Compound, Symmetry, Case, Functional, Remark, Substitutional energy [eV]
geikielite (MgTiO3), R-3, "Cu substituting for Ti, 1 in 14", PBEsol, -, 9.86
Ni₂LaBaAs₂, No. 164, "substitutional Pb on the As site (Pb_As), 1 out of 8", HSE06, doubtful: it includes the strain energy of another functional's geometry, 2.20